compound & system & method & Ge-O distance to the leaving ligand in the reactant [Å] & total Wiberg-Mayer bond order to the leaving ligand & relaxed force constant of the bond that breaks [N/m] & Bader charge on the leaving ligand in the reactant [e] & electronic dissociation energy to unrelaxed fragments [kJ/mol] \\
\hline
gas-phase reaction GeF4(thf) → GeF4 + THF & thf: tetrahydrofuran & PBE0-D3(BJ) & 2.112 & 0.31 & 58 & 0.11 & 117 \\
gas-phase reaction GeCl(OiPr)3 → GeCl(OiPr)2 + OiPr & - & PBE0-D3(BJ) & 1.739 & 0.81 & 425 & -0.60 & 386 \\
gas-phase reaction Ge(NMe2)2(OH)2 → Ge(NMe2)2(OH) + OH & - & PBE0-D3(BJ) & 1.778 & 0.76 & 364 & -0.65 & 439 \\
gas-phase reaction Ge(OMe)4 → Ge(OMe)3 + OMe & - & PBE0-D3(BJ) & 1.749 & 0.78 & 413 & -0.62 & 388 \\
gas-phase reaction Ge(NMe2)(OH)3 → Ge(NMe2)(OH)2 + OH & - & PBE0-D3(BJ) & 1.765 & 0.77 & 394 & -0.64 & 437 \\
gas-phase reaction Ge(OEt)4 → Ge(OEt)3 + OEt & - & PBE0-D3(BJ) & 1.752 & 0.78 & 402 & -0.62 & 394 \\
gas-phase reaction GeH2(thf) → GeH2 + THF & thf: tetrahydrofuran & PBE0-D3(BJ) & 2.141 & 0.38 & 73 & 0.06 & 89 \\
gas-phase reaction GeCl3(OH) → GeCl3 + OH & - & PBE0-D3(BJ) & 1.742 & 0.82 & 434 & -0.58 & 403 \\